Calculated properties

At the r2SCAN+rVV10 level, the etch step (*O)3SiF + MeOH(g) → (*O)2SiF(OCH3) + *OH (MeOH breaking the Si-O back bond) on α-cristobalite SiO2(101) at a single-silanol coverage of 4.9 groups/nm² (1.63 nm² supercell) (remark: this method missed its lab check on barriers; a higher saddle may lie on the way) shows a ΔE‡ relative to the adsorbed reactants of 1.53 eV, a saddle-point energy relative to the separated-reactant asymptote of 0.77 eV and an Ea,rev of 0.43 eV.

At the PBE0-D3(BJ)//ωB97X-D3(BJ) level, the reactant complex of the gas-phase reaction Hf(CH3O)3Cp + Si(O)(OSiH3)2 → Hf(OSi(OSiH3)2(cyclo[CHCHCHCHCH]))(CH3O)3 (singlet; second reactant: a molecular model of a silanone, which is an Si=O; surface modeled: silica) (remark: not checked against measurements) shows a ΔH(298 K) relative to separated reactants of -58.8 kJ/mol.

At the HSE06 on r2SCAN geometries level, an In atom (neighbours O at 2.10, 2.14, 2.15, 2.16 and 2.36 Å; nearest metal In at 3.23 Å; 3.93 Å from the defect) at an O vacancy holding one H (charge 0; as H on metal; the missing O was bonded to 2 In and 2 Zn; nearest metals In at 1.9 Å, In at 2.2 Å, Zn at 2.3 Å, Zn at 2.5 Å and In at 3.5 Å) in amorphous oxide with a metal composition of In:Ga:Zn = 1:1:4 (remark: not checked against measurements; a learned potential made the glass; it may ionize in a larger cell; this method's Ga and In couplings were 30 to 70% too small in two measured radicals; the isotropic part lacks core polarization; this form is never the stable one in HSE06) shows a ¹¹⁵In hyperfine tensor average (Axx + Ayy + Azz)/3 of 47.4 MHz, a principal ¹¹⁵In hyperfine coupling constant of least magnitude of 45.9 MHz, a principal value of A(¹¹⁵In) with the second-largest magnitude of 46.1 MHz and an A_max(¹¹⁵In) (hyperfine principal value of largest magnitude) of 50.3 MHz.

According to rev-vdW-DF2//r2SCAN+rVV10, the reaction N-H* + Mo(NtBu)2(NMe2)2 → N-Mo(NtBu)2(NMe2)* + HNMe2 (Mo(NtBu)2(NMe2)2 = bis(tert-butylimido)bis(dimethylamido)molybdenum) at a full inhibitor layer of acetylacetone (enol) (bound by Hacac + NH2* → C5H7O2* + NH3; 3.4 per nm²), less one molecule per cell, on NH2/NH-terminated amorphous Si3N4 (4.3 NH2/nm², 4.3 NH/nm²) (1.16 nm² surface unit cell) (remark: not checked against measurements; from a constrained structure, not a true saddle; its edge-sharing tetrahedra may be unusually reactive; one patch of a glass that a learned potential made; the slab has a lower form) has a ΔE‡ relative to the separated reactants of 2.65 eV and an increase in TS energy caused by the inhibitor, relative to the uninhibited surface, each at its best site of 2.87 eV.